First-principles data

A (110) slab of InPt2Sc (space group P4/mmm) (d_slab = 17.0 Å) was studied in r2SCAN+SOC, where its near-Fermi-level density of states (DOS, window half-width ≈ 0.2 eV) equals 0.378 states/eV per atom.
Within r2SCAN meta-GGA, a (110) slab of RuMo2V3 (space group P4/mmm) (d_slab = 8.5 Å) is found to have a near-Fermi-level density of states (DOS, window half-width ≈ 0.2 eV) of 0.862 states/eV per atom.
A (010) slab of Zn6AuPt2 (space group C2/m) (d_slab = 7.6 Å) was studied in r2SCAN+SOC, where its near-Fermi-level density of states (DOS, window half-width ≈ 0.2 eV) equals 0.305 states/eV per atom.
Within HSE06+D3(BJ), a freestanding sheet of NiTe (space group R3m) (number of layers: 3) is found to have a near-Fermi-level density of states (DOS, window half-width ≈ 0.2 eV) of 0.528 states/eV per atom.
Within HISS, the (11-20) surface of Sr2P (space group R-3m) (6.7 Å film) is found to have a near-Fermi-level density of states (DOS, window half-width ≈ 0.2 eV) of 0.529 states/eV per atom.
Within DFT (PBEsol), a (100) slab of MoW2Nb8 (space group C2/m) (d_slab = 11.5 Å) is found to have a near-Fermi-level density of states (DOS, window half-width ≈ 0.2 eV) of 1.015 states/eV per atom.
Within DFT (PBEsol), a (010) slab of TiHf2N (space group Immm) (d_slab = 10.2 Å) is found to have a near-Fermi-level density of states (DOS, window half-width ≈ 0.2 eV) of 0.725 states/eV per atom.
Within HSE06 hybrid DFT, a (10-11) slab of Ni4MgP2 (space group R-3m) (d_slab = 9.7 Å) is found to have a near-Fermi-level density of states (DOS, window half-width ≈ 0.2 eV) of 0.388 states/eV per atom.
A (111) slab of L12 Pt3Cr (space group Pm-3m) (d_slab = 4.5 Å) was studied in HSE06 hybrid DFT, where its near-Fermi-level density of states (DOS, window half-width ≈ 0.2 eV) equals 0.562 states/eV per atom, its spin polarization ratio near the Fermi energy equals 34.01 % and its largest on-site spin moment equals 3.541 μ_B.
The (100) surface of La3Fe2B2N3 (space group I4/mmm) (7.3 Å film) was studied in DFT-LDA, where its near-Fermi-level density of states (DOS, window half-width ≈ 0.2 eV) equals 0.472 states/eV per atom, its spin polarization ratio near the Fermi energy equals -9.75 % and its largest on-site spin moment equals 2.577 μ_B.
A (10-11) slab of IrRu4 (space group R-3m) (d_slab = 4.6 Å) was studied in r2SCAN meta-GGA, where its near-Fermi-level density of states (DOS, window half-width ≈ 0.2 eV) equals 1.197 states/eV per atom.
Within r2SCAN meta-GGA, LaPdSn (space group P-62m) is found to have a near-Fermi-level density of states (DOS, window half-width ≈ 0.2 eV) of 0.285 states/eV per atom.
A (101) slab of MnTa4Si (space group P4/mcc) (d_slab = 5.8 Å) was studied in DFT-LDA, where its near-Fermi-level density of states (DOS, window half-width ≈ 0.2 eV) equals 1.078 states/eV per atom.
Within DFT (PBEsol), a (110) slab of FeSi (space group Pm-3m) (d_slab = 13.5 Å) is found to have a near-Fermi-level density of states (DOS, window half-width ≈ 0.2 eV) of 0.397 states/eV per atom.
Within DFT (PBEsol), a (001) slab of ZnNi8Si2 (space group Immm) (d_slab = 15.8 Å) is found to have a near-Fermi-level density of states (DOS, window half-width ≈ 0.2 eV) of 0.932 states/eV per atom.
A (010) slab of ZnAu3Y3Mg2 (space group Amm2) (d_slab = 6.5 Å) was studied in optB88-vdW, where its near-Fermi-level density of states (DOS, window half-width ≈ 0.2 eV) equals 0.959 states/eV per atom.
A (100) slab of NiRu4V3 (space group I4/mmm) (d_slab = 4.2 Å) was studied in BEEF-vdW, where its near-Fermi-level density of states (DOS, window half-width ≈ 0.2 eV) equals 1.461 states/eV per atom.
Within vdW-DF2, MoGeO2 (space group R-3m) is found to have a near-Fermi-level density of states (DOS, window half-width ≈ 0.2 eV) of 0.339 states/eV per atom and an average Fermi velocity of 6.203 10⁵ m/s.
Within rMS-RPBEl, Mo3V4 (space group R-3m) is found to have a near-Fermi-level density of states (DOS, window half-width ≈ 0.2 eV) of 0.868 states/eV per atom.
Within WC, a (010) slab of TaZrCrC3 (space group Imm2) (d_slab = 6.7 Å) is found to have a near-Fermi-level density of states (DOS, window half-width ≈ 0.2 eV) of 0.542 states/eV per atom, a spin polarization ratio near the Fermi energy of 50.64 % and a largest on-site spin moment of 2.183 μ_B.
Within HSE06 hybrid DFT, a (11-20) slab of Al2CuPtTi2 (space group P-6m2) (d_slab = 6.5 Å) is found to have a near-Fermi-level density of states (DOS, window half-width ≈ 0.2 eV) of 0.680 states/eV per atom.
The (10-10) surface of AuNiBi2 (space group P-3m1) (15.0 Å film) was studied in HSE06 hybrid DFT (remark: doubtful), where its near-Fermi-level density of states (DOS, window half-width ≈ 0.2 eV) equals 0.348 states/eV per atom.
Within DFT-LDA, Ni2CoSr (space group R-3m) is found to have a near-Fermi-level density of states (DOS, window half-width ≈ 0.2 eV) of 1.273 states/eV per atom, an average Fermi velocity of 1.967 10⁵ m/s, a spin polarization ratio near the Fermi energy of -49.28 % and a largest on-site spin moment of 1.343 μ_B.
The (010) surface of Ag2SbF8 (space group C2/m) (7.7 Å film) was studied in r2SCAN meta-GGA, where its near-Fermi-level density of states (DOS, window half-width ≈ 0.2 eV) equals 0.324 states/eV per atom.